Crystal; Symmetry; Case; Functional; Remark; Energy difference ΔE with respect to the R3m phase [meV atom⁻¹]
4H-ZnS; P63mc; -; PW91; doubtful: it includes the strain energy of another functional's geometry; 0.19
wurtzite silicon carbide; -; wurtzite starting geometry; DFT-PBEsol; -; 3.01
SiSn; F-43m; -; PET-MAD-S 1.6 (machine-learned potential); -; -39.27
4Hc-tantalum diselenide; -; -; DFT (LDA); doubtful: it includes the strain energy of another functional's geometry; 0.46
cubic barium titanate; Pm-3m, cubic; -; MACE-MPA-0 (machine-learned potential); -; 12.97
indium monoselenide; P63/mmc, hexagonal; -; PET-MAD-S 1.6 (machine-learned potential); doubtful: it includes the strain energy of another functional's geometry; 195.1
tetragonal lead titanate; P4mm, tetragonal; -; MACE-MPA-0 (machine-learned potential); -; -24.45
bismuth manganite; Pm-3m, cubic; -; SevenNet-l3i5 (machine-learned potential); doubtful: it includes the strain energy of another functional's geometry; 139.7